[GGA-PBEsol] BaCaTe4 (space group P4/nbm), Sr substituting for Ca, 1 in 8: energy of substitution = -0.18 eV
[r²SCAN] cubic Ag3Cu9Ti4 (space group No. 221): ρ_calc = 8.244 g/cm3, ⟨dNN⟩ = 2.567 angstrom, unit-cell edge length a = 6.027 angstrom, Cu–neighbour distance averaged over the 8 closest atoms = 2.601 angstrom, Ag–neighbour distance averaged over the 8 closest atoms = 2.640 angstrom
[r²SCAN] Ca4Al3Si (space group Pmm2), Ga substituting for Si, 1 in 4: density of states within about 0.4 eV of the Fermi energy = 0.542 states/eV per atom
[r²SCAN] (100) tetragonal AlBaGaTe4 surface (space group No. 125), 8.4 Å film: electron affinity = 3.71 eV
[r2SCAN+D3(BJ)] triclinic BaBi2F12 (space group No. 2), 2D sheet, 2 layers: CBM effective mass = 1.11 m_e
[r²SCAN] (001) tetragonal Ir2MgO6 surface (space group No. 136), 18.5 Å film: density of states within about 0.2 eV of the Fermi energy = 0.526 states/eV per atom
[HISS] Na2In2SiS6 (space group Cc), neutral In-on-Na antisite (5-fold site), 44-atom cell: calculated width of the largest electronic gap close to EF = 2.619 eV, calculated HOMO-LUMO energy gap ΔEHL = 2.619 eV [experiment: undoped Na2In2SiS6 (monoclinic, Cc): band gap 3.27 eV]
[SevenNet-l3i5 (machine-learned potential)] hexagonal Co3VZr2 (space group No. 194): arithmetic mean of the Voigt and Reuss shear moduli = 42.37 GPa, VRH Young's modulus = 117.0 GPa, C11 = 234.5 GPa, C12 = 130.9 GPa, C13 = 115.0 GPa, C33 = 290.4 GPa
[HSE] (110) tetragonal Al2NiTi surface (space group No. 123), 10.0 Å film (remark: doubtful: it includes the strain energy of another functional's geometry): surface energy = 1.96 J m-2
[HSE06+D3(BJ)] trigonal HfS3Se7Sn4 (space group No. 156), neutral S antisite on the Se site (S_Se) (site 3 of 7), 45-atom cell: calculated width of the largest electronic gap close to EF = 0.950 eV, calculated HOMO-LUMO energy gap ΔEHL = 0.950 eV
[HSE] NiAuSn6 (space group C2/m) (remark: doubtful: it includes the strain energy of another functional's geometry): ΔHf = -0.03 eV/atom
[r²SCAN] K2MnGeF6 (space group R-3), Ag substituting for Ge, 1 in 4: unit-cell edge length a = 6.057 angstrom, c lattice constant = 14.54 angstrom, mean distance between the dopant and its 6 nearest neighbours = 2.362 angstrom, ΔV_atom/V_atom = -0.617 %
[r²SCAN] (100) monoclinic Mo4Ta2TiW2 surface (space group No. 12), 12.8 Å film: surface energy = 3.31 J m-2
[r²SCAN] calcium metagermanate perovskite (space group No. 62) (remark: doubtful: it includes the strain energy of another functional's geometry): ΔHf = -2.51 eV/atom [experiment: CaGeO3 (triclinic, P-1): formation enthalpy -1285.3 kJ/mol (298 K)]
[N12] monoclinic PbSSeSn (space group No. 8), Te atom occupying a Se lattice site (Te_Se) (next to 2 Pb and 3 Sn), 1 in 6 (remark: doubtful: it includes the strain energy of another functional's geometry): energy of substitution = 0.46 eV
[SOGGA] rhombohedral Al3Ga4Sb7 (space group No. 146), Ge atom occupying a Ga lattice site (Ge_Ga) (site 2 of 2), 1 in 8: calculated width of the largest electronic gap close to EF = 0.327 eV, calculated HOMO-LUMO energy gap ΔEHL = 0.000 eV
[r²SCAN] monoclinic O12Ta4TiV (space group No. 8): ρ_calc = 8.097 g/cm3, ⟨dNN⟩ = 1.967 angstrom, unit-cell edge length a = 9.095 angstrom, lattice constant b = 6.748 angstrom, c lattice constant = 7.391 angstrom, ∠(a, c) of the conventional cell = 113.5 °
[rev-vdW-DF2] (11-20) hexagonal ordered Hf0.5Zr0.5Sb0.5As0.5 surface (space group No. 187), 9.7 Å film: work function Φ = 4.17 eV
[GGA-PBEsol] AlSnS2 (space group R-3m), neutral Al-on-Sn antisite, 28-atom cell: density of states within about 0.4 eV of the Fermi energy = 0.175 states/eV per atom
[GGA-PBEsol] tetragonal RuTaTiW (space group No. 99): C13 = 159.5 GPa, C33 = 402.2 GPa, C44 = 94.00 GPa, Poisson's ratio (Hill) = 0.321, longitudinal acoustic velocity (polycrystalline average) = 5.209 km/s, polycrystalline transverse sound velocity = 2.676 km/s
[DFT-LDA] hexagonal Ag6CaGa4 (space group No. 187), Ge atom occupying a Ga lattice site (Ge_Ga) (9-fold site), 1 in 12: density of states within about 0.4 eV of the Fermi energy = 0.353 states/eV per atom
[optPBE-vdW] VSe2, sheet: electron affinity = 5.53 eV
[GGA-PBEsol] orthorhombic Mo13Nb3 (space group No. 38), neutral Mo vacancy (V_Mo) (site 5 of 7), 32-atom cell, Mo-rich: defect formation energy = 3.36 eV
[r2SCAN+SOC] AuGa (space group P63/mmc), (10-10) surface, 10.0 Å film (remark: doubtful: it includes the strain energy of another functional's geometry): surface energy = 0.80 J m-2